First-principles data

P-doped silica glass (PSG, atomic P/Si = 1/8, Si32P4O74 supercell), reaction Si-O + HBr → Si-Br + H-O of one molecule with one Si-O bond, one 1.61 Å bond taken as typical, in a 158° Si–O–Si linkage with 4 O on the attacked Si and 2 Si on the leaving-group O, reactant state with the molecule nearby by r²SCAN+rVV10 (remark: the glass is a bond-switching model) => leaving-group distance d(Si–O_lg) at the attacked Si 1.61 Å, internuclear distance r between the attacked silicon and the bromine of the attacking molecule 3.99 Å, d(Br_molecule–H_transferred) 1.44 Å, leaving O–transferred H separation 3.97 Å
amorphous Si2N2O, reaction Si-O + NH3 → Si-NH2 + H-O of one molecule with one Si-O bond, at one 1.64 Å bond picked as typical, with the attacked Si bonded to 1 O and 3 N, and the leaving O to 2 Si at an angle of 114° to the bond, in the product by r²SCAN+rVV10 (remark: a learned potential made the glass; other bonds change too; the attacked bond doesn't fully break) => leaving-group distance d(Si–O_lg) at the attacked Si 1.84 Å, internuclear distance r between the attacked silicon and the nitrogen of the attacking molecule 1.93 Å, d(N_molecule–H_transferred) 3.17 Å, leaving O–transferred H separation 1.01 Å